{"formula": "tetragonal Ga₄P₃As", "sg": "P-4m2", "xc": "GFN1-xTB (tight binding)", "remark": "without LO-TO splitting", "highest optical phonon frequency at Γ [1/cm]": 336}
{"formula": "Hf3Nb2Mo3N8", "sg": "Pm", "case": "-1.5% uniaxial strain along [100]", "xc": "GGA-PBEsol", "lattice parameter a [angstrom]": 4.979, "unit cell dimension b [angstrom]": 2.959, "unit cell dimension c [angstrom]": 11.51, "density ρ [g/cm³]": 10.97, "average nearest-neighbor distance ⟨dNN⟩ [angstrom]": 2.193, "distance from hafnium to the closest atom in its first coordination shell [angstrom]": 2.208}
{"formula": "WMoSeTe2S", "sg": "P3m1", "xc": "r²SCAN", "directionally averaged hole effective mass (harmonic mean) [m_e]": 0.995}
{"formula": "wurtzite MgO", "sg": "P6₃mc", "xc": "GLLB-SC", "calculated bandgap energy [eV]": 6.93, "measured": "MgO (Fm-3m): band gap = 7.8 eV (direct)"}
{"formula": "Hf2TiO6", "sg": "I4/mmm", "xc": "vdW-DF-C09", "calculated lowest direct band-gap energy E_dir [eV]": 1.508}
{"formula": "monoclinic Sn₄CuAu₃", "sg": "C2/m", "case": "+2% biaxial strain in the (001) plane, other dimensions held", "xc": "optB88-vdW", "DOS near EF (about ±0.2 eV) [states/eV per atom]": 0.373, "elastic strain energy [meV atom⁻¹]": 9.112, "mean in-plane stress (negative in compression) [GPa]": 2.897}
{"formula": "orthorhombic Ga₃Cd₅", "sg": "Pmmm", "case": "+2% biaxial strain in the (010) plane", "xc": "GGA-PBEsol", "average volume per atom [A^3/atom]": 20.5}
{"formula": "GeSi5C6", "sg": "P3m1", "xc": "GGA-PBEsol", "density ρ [g/cm³]": 3.727, "average nearest-neighbor distance ⟨dNN⟩ [angstrom]": 1.891, "lattice parameter a [angstrom]": 3.104, "unit cell dimension c [angstrom]": 15.23, "average nearest-neighbor distance at the 4-coordinate Ge site [angstrom]": 1.942}